We ran r2SCAN on Cu₂TlInSe₄ in I4̄ (m/n superlattice, m = 1, n = 1) and found that its average DOS within approximately ±0.4 eV of the Fermi level is 0.147 states/eV per atom.